According to r²SCAN, Sn2Ti [Fddd] has a modulus of elasticity in shear of 37 GPa and a Young's modulus of elasticity of 95 GPa. At the r2SCAN+rVV10 level, Ga2InTe3 [C2/m] shows a modulus of elasticity in shear of 13 GPa and a Young's modulus of elasticity of 33 GPa. At the r²SCAN level, TaW3 [C2/m] shows a modulus of elasticity in shear of 132 GPa and a Young's modulus of elasticity of 343 GPa. At the r2SCAN+U level, W7PtO24 [P-1] shows a modulus of elasticity in shear of 51 GPa and a Young's modulus of elasticity of 114 GPa. According to r2SCAN+rVV10, HgAg2GeTeS3 [Cm] has a modulus of elasticity in shear of 15 GPa and a Young's modulus of elasticity of 40 GPa. At the r²SCAN level, Ba11Au12Bi12 [P6322] shows a modulus of elasticity in shear of 22 GPa and a Young's modulus of elasticity of 55 GPa. At the r²SCAN level, Bi2GeTeO8 [P2/c] shows a modulus of elasticity in shear of 71 GPa and a Young's modulus of elasticity of 178 GPa. At the r2SCAN+rVV10 level, Sn12IrCs3 [Fm-3] shows a modulus of elasticity in shear of 2 GPa and a Young's modulus of elasticity of 6 GPa. At the r2SCAN+rVV10 level, PdTe3 [P-3m1] shows a modulus of elasticity in shear of 26 GPa and a Young's modulus of elasticity of 66 GPa. According to r²SCAN, CdPt2Ti [P4/mmm] has a modulus of elasticity in shear of 65 GPa and a Young's modulus of elasticity of 174 GPa. According to r2SCAN+rVV10, Ba20OTe19 [Cc] has a modulus of elasticity in shear of 17 GPa and a Young's modulus of elasticity of 44 GPa. According to r2SCAN+rVV10, Mg3As2 [I-42d] has a modulus of elasticity in shear of 32 GPa and a Young's modulus of elasticity of 80 GPa. At the r²SCAN level, Cu2Pd5La [I4/mmm] shows a modulus of elasticity in shear of 43 GPa and a Young's modulus of elasticity of 117 GPa. At the r²SCAN level, FeScP [Pnma] shows a modulus of elasticity in shear of 94 GPa and a Young's modulus of elasticity of 227 GPa. According to PBEsol, Al2HfLi [Fm-3m] has a modulus of elasticity in shear of 20 GPa and a Young's modulus of elasticity of 54 GPa. According to r²SCAN, KLi5Nb6O12 [R-3m] has a modulus of elasticity in shear of 106 GPa and a Young's modulus of elasticity of 262 GPa. At the r²SCAN level, Ti3C2N [P4/nmm] shows a modulus of elasticity in shear of 207 GPa and a Young's modulus of elasticity of 497 GPa. At the r2SCAN+U+rVV10 level, V2CdF12 [P2_1] shows a modulus of elasticity in shear of 10 GPa and a Young's modulus of elasticity of 27 GPa. According to r2SCAN+U+rVV10, Li2Ni4O5 [P63mc] has a modulus of elasticity in shear of 86 GPa and a Young's modulus of elasticity of 214 GPa. At the r²SCAN level, VTaCs2N4 [F-43m] shows a modulus of elasticity in shear of 42 GPa and a Young's modulus of elasticity of 113 GPa. According to r²SCAN, MnZr5Si3 [P-62m] has a modulus of elasticity in shear of 63 GPa and a Young's modulus of elasticity of 161 GPa. At the PBEsol level, ZnO [Pm-3n] shows a modulus of elasticity in shear of 27 GPa and a Young's modulus of elasticity of 75 GPa. Experimentally, ZnO (P63mc) has a shear modulus of 44.2 GPa. Experimentally, ZnO (hexagonal, P63mc) has a Young's modulus of 122 GPa (293 K, polycrystal average from single-crystal data). At the r²SCAN level, Sn4Rh2MnRb3O14 [P-1] shows a modulus of elasticity in shear of 28 GPa and a Young's modulus of elasticity of 74 GPa. According to r²SCAN, MnGa3Nb11WO36 [P1] has a modulus of elasticity in shear of 51 GPa and a Young's modulus of elasticity of 126 GPa.